## monoclinic Mg4CdBeS6 (magnesium cadmium beryllium sulfide) (P2/m, #10)
r2SCAN results
electron effective mass m*: 0.33 m₀

## H4MnO2Cl2 (C2/m), +3% uniaxial strain along [001]
r2SCAN results
remark: not the ground state; doubtful
electron effective mass m*: 2.16 m₀

## tetragonal Rb2TiWN4 (rubidium titanium tungsten nitride) (I-4, #82), -1% (001) biaxial strain
HISS+SOC results
electron effective mass m*: 0.59 m₀

## zinc-blende InP (F-43m), +6.75% shear strain between [001] and [110]
PBEsol results
electron effective mass m*: 0.04 m₀
expt.: unstrained InP (zincblende, F-43m): electron mass 0.08 m_e (298 K)

## triclinic C4H8N3O4As (P1, #1)
TASK results
remark: doubtful
electron effective mass m*: 6.38 m₀

## Mg2ZnBN3 (P63/mmc), -1.5% biaxial strain in the (0001) plane
r2SCAN results
electron effective mass m*: 0.25 m₀

## cubic Tl2AgRhCl6 (thallium silver rhodium chloride) (Fm-3m, #225)
HSE06 results
electron effective mass m*: 0.42 m₀

## orthorhombic BaBiLiSSe2 (Cmcm, #63)
PBEsol results
electron effective mass m*: 0.30 m₀

## rhombohedral Ga4Al3P2As5 (R3m, #160)
PBEsol results
electron effective mass m*: 0.09 m₀

## monoclinic AuInGeSe2S2 (C2, #5), +1.6% strain along [100], no Poisson relaxation
HSE06 results
electron effective mass m*: 0.17 m₀

## monoclinic Cd4Mg2SeTe5 (Cm, #8), cell parameters taken from Hg4Mg2SeTe5
N12 results
electron effective mass m*: 0.10 m₀

## monoclinic C4OS5 (Pc, #7), at 2 GPa
r2SCAN+D3(BJ)-ATM+SOC results
electron effective mass m*: 1.51 m₀